Calculated properties

[optB88-vdW] C6H4BrNO3 (space group #14) (remark: doubtful): electron effective mass = 2.99 m_e
[mBJ] Sr2Sc2O5 (space group #123), uniaxially strained by -2% along [100]: electron effective mass = 0.87 m_e
[DFT (r2SCAN)] ScAl2CNO (space group #166): electron effective mass = 0.94 m_e
[TPSS] Cs3KAg2P2 (space group Pm): electron effective mass = 0.44 m_e
[LAK] ferroelectric lithium tantalate (space group #161), applied [0001]–[11-20] shear of +2.25%: electron effective mass = 0.95 m_e
[DFT (r2SCAN)] Mg2Ta2O7 (space group #12), uniaxially strained by -1.5% along [100]: electron effective mass = 1.82 m_e
[r2SCAN+rVV10] ZrPtS3Se (space group #6): electron effective mass = 0.46 m_e
[hybrid DFT (HSE06)] wurtzite zinc telluride (space group #186), +2% strain along [11-20], no Poisson relaxation: electron effective mass = 0.11 m_e [experiment: unstrained ZnTe (F-43m): electron mass 0.12 m_e (average weighted mass)]